Cd₇S₄TeSe₂ [Cm]
functional: hybrid DFT (HSE06)
lowest zone-center optical phonon frequency (negative if imaginary): 27.77 1/cm

LaAu₄ [I4/mmm]
functional: DFT (r2SCAN)
density of states N(E) averaged over approximately E_F ± 0.2 eV: 0.319 states/eV per atom
Voigt–Reuss–Hill shear modulus: 17.57 GPa
VRH-averaged elastic modulus E: 49.92 GPa
C11: 147.1 GPa
C12: 99.09 GPa
C13: 79.04 GPa

Cu₂ZnSiSSe₃ [Cm], (001)-plane biaxial strain: +1.6%
functional: hybrid DFT (HSE06)
calculated VBM–CBM gap: 1.67 eV

Hg₄CdS₃Se₂ [I4mm]
functional: DFT (r2SCAN)
density of states N(E) averaged over approximately E_F ± 0.2 eV: 0.368 states/eV per atom